- L12 VPd₃: r2SCAN+SOC largest orbital moment on one atom, in size 0.023 μB
- rutile MoO2 (space group P42/mnm): PBEsol+SOC largest orbital moment on one atom, in size 0.067 μB
- L12 PuPt₃: r2SCAN+SOC largest orbital moment on one atom, in size 1.557 μB
- Pu-Ni compound PuNi₅ (space group P6/mmm, #191): r2SCAN+SOC largest orbital moment on one atom, in size 1.766 μB
- Mg-Sc-Co compound Mg₂Sc₂Co (space group I4/mmm, #139), at 8 GPa: PBEsol+SOC largest orbital moment on one atom, in size 0.028 μB
- C₁₀H₁₀FeN₄O₁₀ (space group P-1, #2), at 4.5 GPa: rev-vdW-DF2+SOC largest orbital moment on one atom, in size 0.156 μB
- CuAl2O4 (space group Fd-3m), -1% uniaxial strain along [001]: r2SCAN+SOC largest orbital moment on one atom, in size 0.110 μB
- Ta-Mn-Fe compound Ta₃MnFe₂ (space group P4/mmm, #123): PBEsol+SOC largest orbital moment on one atom, in size 0.041 μB
- CsVCl₃ (cesium vanadium chloride) (space group P6₃/mmc, #194): AM05+U+SOC largest orbital moment on one atom, in size 0.037 μB
- UCo₅Si₃ (uranium cobalt silicide) (space group P4/mmm, #123), +2.25% biaxial strain in the (001) plane, other dimensions held: PBEsol+SOC largest orbital moment on one atom, in size 2.214 μB
- RbMnP (rubidium manganese phosphide) (space group P4/nmm, #129): rev-vdW-DF2+SOC largest orbital moment on one atom, in size 0.006 μB
- Sr₂Cr₂O₅ (strontium chromium oxide) (space group Pmmm, #47), spins ferromagnetic: PBEsol+U+SOC largest orbital moment on one atom, in size 0.072 μB